First-principles data

With a study of an altermagnet's splitting in HSE06 (with r2SCAN+U's k-mesh correction), we obtain for CoMnSiO4 [Cc] (remark: from a coarse k-mesh) a mean altermagnetic spin-splitting energy calculated with the HSE06 hybrid functional of 0.044 eV.

With r2SCAN, we obtain for tetragonal Ir1 N1 P1 U1 [P4/nmm, No. 129] a volumetric mass density of 12.69 g/cm³, a ΔE vs. competing phases of 266 meV atom⁻¹, an atomisation energy per atom of 6.21 eV atom⁻¹ and a total density of states (TDOS) at E_F of 0.69 per eV per atom.